* Janus PtSSe, two-dimensional crystal, 1 monolayer: DFT (LDA) (remark: doubtful) electron affinity 5.08 eV
* bismuth telluride (Bi<sub>2</sub>Te<sub>3</sub>), two-dimensional crystal: DFT-PBEsol electron affinity 4.46 eV
* ordered AlTe<sub>0.5</sub>Se<sub>0.5</sub> (space group R3m, rhombohedral), two-dimensional crystal, 2 layers thick: HSE06@PBE (remark: doubtful) electron affinity 3.79 eV
* SrCa3Cd4Br16, sheet: DFT (LDA) electron affinity 4.54 eV
* ordered CuGa<sub>0.5</sub>Al<sub>0.5</sub>O<sub>2</sub> (space group P-3m1, trigonal), (11-20)-oriented surface, 4.4 Å slab: DFT-PBE electron affinity 3.89 eV
* Cd<sub>3</sub>SeTe<sub>2</sub> (space group Imm2, orthorhombic), (100)-oriented surface, 4.5 Å slab: WC electron affinity 3.28 eV
* CrSBr (space group Pmmn, orthorhombic), two-dimensional crystal, 1 monolayer: r2SCAN+rVV10 electron affinity 5.43 eV
* vacancy-ordered double perovskite Cs2PtBr6 (space group Fm-3m), (110) surface, 7.5 Å film: DFT-PBEsol electron affinity 4.78 eV
* GeSc<sub>2</sub>Se<sub>2</sub>Te<sub>2</sub> (space group Imm2, orthorhombic), (100)-oriented surface, 5.6 Å slab: optB88-vdW electron affinity 4.06 eV
* W2MoS6, sheet: DFT (LDA) electron affinity 4.12 eV
* GeSiN<sub>2</sub>O (space group Cc, monoclinic), (010)-oriented surface, 11.2 Å slab: revPBE electron affinity 3.89 eV
* indium gallium aluminum nitride (InGaAlN<sub>3</sub>) (space group P2<sub>1</sub>, monoclinic), (001)-oriented surface, 4.9 Å slab: DFT (LDA) electron affinity 4.78 eV
* 1T-SnSe2 (space group P-3m1), sheet, 3 layers: DFT (LDA) electron affinity 5.59 eV; vs experiment: SnSe2 (P-3m1): electron affinity = 5.18 eV (n-type)
* yttrium niobium oxide (YNbO<sub>4</sub>) (space group P2/c, monoclinic), (001)-oriented surface, 7.9 Å slab: AM05 electron affinity 3.47 eV
* corundum-type In<sub>2</sub>O<sub>3</sub>, (0001)-oriented surface, 7.4 Å slab: DFT-PBEsol electron affinity 5.52 eV; vs experiment: In2O3 (Ia-3): electron affinity = 4.5 eV
* yttrium hafnium oxide (Y<sub>2</sub>HfO<sub>5</sub>) (space group Cmcm, orthorhombic), (001)-oriented surface, 5.4 Å slab: DFT-PBE electron affinity 1.52 eV